Simulation summary

transition-state theory on rev-vdW-DF2 with r2SCAN+rVV10's prefactor run on individual sodium adatom on the surface of monolayer 1T-HfS2 (remark: the same calculation in r2SCAN+rVV10 missed its lab check on barriers) finished: k_hop per path along the easiest direction (T = 25 °C) = 2.4e+10 s⁻¹, k_hop per path along the easiest direction (T = 100 °C) = 6.3e+10 s⁻¹
HSE06 on r2SCAN geometries run on amorphous mixed oxide of indium, gallium and zinc in the atomic proportions 2:1:3, O atom (bonded to 2 In and 2 Zn; 3.74 Å from the defect) at an O vacancy with one H 2.2 Å away (charge -1; as H on metal; the missing O was bonded to 1 Ga and 2 Zn; the metals nearest to the vacant site are In at 1.6 Å, In at 1.8 Å, Ga at 2.5 Å, Zn at 2.6 Å and Zn at 3.2 Å) (remark: such values missed their lab check; a learned potential made the glass; the structure isn't a minimum in HSE06; metals trap two of the electrons, and in HSE06 such forms are almost never as stable as charge +1; includes a lasting rearrangement of the glass) finished: ¹⁷O NMR quadrupolar coupling parameter C_Q = 3.87 MHz
HISS run on β-Si3N4, Mg atom occupying a Si lattice site complexed with antisite Si on the N sublattice, N site surrounded by 3 Si atoms averaging 1.73 Å away, m_tot(q = +1) = 0 μB, m_tot(q = 0) = 1 μB (remark: such values missed their lab check) finished: PL FWHM (0 K, electron capture, initial charge +1) = 0.57 eV, emission linewidth at 0 K for hole capture by the 0 charge state = 0.56 eV
LAK on r2SCAN geometries run on Si3Ge (space group P-4m2) with substitutional P occupying 1.04% of the Si sublattice (3.8×10²⁰ atoms/cm³), ordered alloy, periodic array of neutral dopants, site next to 4 Si, undoped r2SCAN lattice, site symmetry -42m, no SOC (remark: the same calculation in HSE06 missed its lab check; another form is close in energy, and other methods may prefer it; the sampled k-points may miss some valleys) finished: conductivity effective mass of the undoped host with an equal electron concentration in jellium = 0.440 m_0, bare free-carrier plasmon energy of the impurity-free host with the same number of added electrons in jellium = 1.09 eV
transition-state theory with Eckart tunneling on PW6B95-D3(BJ)//ωB97X-D3(BJ) run on gas-phase addition of H2S to OsO4 to form OsO3(OH)(SH) (remark: not checked against measurements; may be far slower at low pressure) finished: log₁₀ of the rate coefficient in cm³ molecule⁻¹ s⁻¹ at 100 °C in the high-pressure limit = -28.4, log₁₀ of the rate coefficient in cm³ molecule⁻¹ s⁻¹ at 200 °C in the high-pressure limit = -25.2, log₁₀ of the rate coefficient in cm³ molecule⁻¹ s⁻¹ at 300 °C in the high-pressure limit = -23.0, log₁₀ of the rate coefficient in cm³ molecule⁻¹ s⁻¹ at 400 °C in the high-pressure limit = -21.4
HSE06 on r2SCAN geometries run on amorphous ternary oxide containing indium and gallium in a mole ratio of 2 to 1, O atom (bonded to 3 In and 1 Ga at 1.90 to 2.39 Å), quenched structure 8, no defects (remark: such values missed their lab check; a learned potential made the glass) finished: ¹⁷O NMR quadrupolar coupling parameter C_Q = -3.45 MHz
PBEsol on rescaled r2SCAN geometries run on W in Im-3m, self-supporting film (orientation (110), thickness 1.12 nm), 5 atomic layers thick, top surface covered by an ordered oxygen overlayer at 7 atoms nm⁻² (remark: this method missed its lab check on elements' work functions) finished: (Φ_top + Φ_bottom)/2 = 5.01 eV
PBEsol ΔSCF on r2SCAN+rVV10 geometries run on hydroxylated (-111) face of monoclinic-phase ZrO2 bearing 4.5 bridging OH groups per square nanometer, surface O atom (bonded to H and Zr, and to Hf of the adsorbate; donating an H bond to O; 0.9 Å above the adsorbate-free surface's top heavy atom) beside reacted HfCp2Cl2 (split into C10H10ClHf (on O) and Cl (on Zr)), surface concentration Γ = 0.75 nm⁻² (remark: its lab check passed, but had no case like this; other products may be lower) finished: O 1s binding energy (referenced to the vacuum level of the adsorbate-free surface, calibrated to one measured line) = 536.38 eV, O 1s core-level shift with respect to the substrate line = 1.55 eV
r2SCAN meta-GGA run on Y on Ti's site in amorphous Ti42Si8N50, mean over sites (remark: not checked against measurements; a learned potential made the glass; some hops don't start from their lowest state; sites were chosen for an easy hop of the host's atom) finished: vacancy exchange barrier with a neighboring Ti vacancy = 0.44 eV
RPBE//rev-vdW-DF2 run on BH2 on the hfac-covered Rh(111) surface (1.3 hfac nm⁻²), 1.57 nm² cell, hfac: hexafluoroacetylacetonate (remark: the same calculation in rev-vdW-DF2 missed its lab check on clean surfaces; the clean surface's cell may differ in width) finished: change in adsorption energy relative to the clean surface (positive = weaker binding) = 0.08 eV
RPBE run on a single Al adatom at a B step (with a triangular microfacet), with W in every second site of its edge, of Al(111) (remark: the same calculation in r2SCAN+rVV10 missed its lab check on metal adatoms; the added element's arrangement is assumed) finished: ΔE_ads at the bottom of the step, from the free atom (negative for exothermic adsorption) = -3.439 eV
collision-limit rate theory on ωB97M-V//ωB97X-D3(BJ) run on gas-phase formation of MoH2(O)2 and HBr from MoH(O)2Br and H2 by protonolysis (remark: this method missed its lab check on rates; no saddle was found, and the real rate may be far lower) finished: upper limit to log10 of the reaction efficiency k/k_coll at 100 °C (high-pressure limit) = -18.9, upper limit to log10 of the reaction efficiency k/k_coll at 200 °C (high-pressure limit) = -14.9, upper limit to log10 of the reaction efficiency k/k_coll at 300 °C (high-pressure limit) = -12.3, upper limit to log10 of the reaction efficiency k/k_coll at 400 °C (high-pressure limit) = -10.5